Relaxed structures from a DFT study of a free-standing (011) film of 8 cation layers cut from polar orthorhombic (Pca21) Hf0.5Zr0.5O2; polar axis c, Hf and Zr in alternate planes, at +1.5% biaxial strain, bare

They can include metastable forms, forms that only their symmetry keeps from distorting, and reference structures, such as a clean host or a free molecule. Many lattices were held, and may come from another functional. Learned potentials proposed many of the starting structures, and made any amorphous part.

A film (8 Hf, 32 O and 8 Zr atoms), relaxed in r2SCAN+rVV10:
48
Lattice="5.3268 0 0 0.0185 7.249 0 0 0 27.6" pbc="T T F"
O 2.51 6.739 6.992
Hf 3.14 1.304 7.709
O 4.099 3.273 7.69
O 4.924 0.508 7.761
Zr 2.67 4.899 7.774
O 1.59 3.124 7.926
O 1.23 5.393 9.216
Hf 0.064 3.57 9.301
O 3.908 5.334 9.276
O 3.173 0.937 9.599
Zr 5.267 7.1 9.634
O 0.547 1.711 10.014
O 3.902 3.402 10.914
Hf 2.699 5.316 11.122
O 1.252 3.773 11.192
Zr 2.31 1.886 11.281
O 4.335 6.552 11.419
O 1.56 6.998 11.441
O 3.648 1.577 12.816
O 0.998 1.847 12.949
Zr 4.987 3.513 12.863
O 3.183 4.723 13.007
Hf 5.344 7.241 13.062
O 0.538 5.232 13.461
O 4.006 7.033 14.592
O 1.351 0.032 14.722
Hf 2.699 1.657 14.786
O 4.434 2.928 14.793
Zr 2.366 5.39 14.823
O 1.762 3.388 15.186
O 3.712 5.161 16.354
Hf 0.059 3.569 16.506
O 1.035 5.441 16.513
Zr 5.059 7.127 16.455
O 3.258 1.11 16.647
O 0.625 1.589 16.948
O 4.03 3.329 18.037
O 1.302 3.657 18.33
Hf 2.746 5.195 18.306
O 4.452 6.52 18.344
Zr 2.478 1.779 18.585
O 1.795 6.992 18.738
O 3.93 1.461 19.947
Zr 5.091 3.529 19.881
Hf 0.143 7.187 19.909
O 3.291 4.476 20.044
O 1.073 1.804 20.154
O 0.398 5.341 20.608
